With DFT (r2SCAN), we obtain for a Ga atom (bonded to 4 O; 3.66 Å from the defect) at interstitial H (charge -1; as a hydroxyl; nearest metals Zn at 2.4 Å, Zn at 2.5 Å, Ga at 2.5 Å, Ga at 2.5 Å and In at 2.8 Å) in InGaZnO4 in the amorphous phase (remark: not checked against measurements; a learned potential made the glass; metals trap two of the electrons, and in HSE06 such forms are almost never as stable as charge +1; without the cell's charged background, about 0.2 eV higher per unit of positive charge; with the core hole its sign may differ) a Ga 1s binding energy shift without final-state effects, relative to the Ga average in the defect-free film of -0.14 eV and an initial-state gallium 1s core-electron binding energy minus that of the same atom without the defect of -0.04 eV. Calculations on a Ga atom (bonded to 4 O; 3.44 Å from the defect) at interstitial H (charge -1; as a hydroxyl; nearest metals Ga at 2.5 Å, Zn at 2.5 Å, Ga at 2.6 Å, In at 3.0 Å and Zn at 3.4 Å) in amorphous phase of In-Ga-Zn-O with 1:3:2 cation stoichiometry with DFT (r2SCAN) (remark: not checked against measurements; a learned potential made the glass; metals trap two of the electrons, and in HSE06 such forms are almost never as stable as charge +1; without the cell's charged background, about 0.2 eV higher per unit of positive charge; with the core hole its sign may differ) yield a Ga 1s binding energy shift without final-state effects, relative to the Ga average in the defect-free film of 0.06 eV and an initial-state gallium 1s core-electron binding energy minus that of the same atom without the defect of -0.03 eV. Calculations on a Ga atom (bonded to 4 O; 3.59 Å from the defect) at an O vacancy holding one H (charge -1; as H on metal; the missing O was bonded to 3 Ga; nearest metals Ga at 1.1 Å, Ga at 1.6 Å, Ga at 2.5 Å, Ga at 3.1 Å and Ga at 3.4 Å) in Ga2O3 in the amorphous phase with DFT (r2SCAN) (remark: not checked against measurements; a learned potential made the glass; metals trap two of the electrons, and in HSE06 such forms are almost never as stable as charge +1; without the cell's charged background, about 0.2 eV higher per unit of positive charge; with the core hole its sign may differ) yield a Ga 1s binding energy shift without final-state effects, relative to the Ga average in the defect-free film of 0.46 eV and an initial-state gallium 1s core-electron binding energy minus that of the same atom without the defect of 0.15 eV.